Computed values

crystal; symmetry; case; method; remark; Seebeck coefficient at 600 K (doping 1e+18 per cm³) [μV/K]; Seebeck coefficient at 600 K (doping 1e+19 per cm³) [μV/K]; Seebeck coefficient at 600 K (doping 1e+20 per cm³) [μV/K]; Seebeck coefficient at 600 K (doping 1e+21 per cm³) [μV/K]
YBiTeO6; P-31c; conduction-band electrons; HSE06+SOC; -; -620; -425; -250; -111
CaLa2B10O19; C2; conduction-band electrons; r2SCAN+SOC; The electrons are so heavy that they may hop rather than move in bands, which the calculation assumes; -903; -704; -506; -307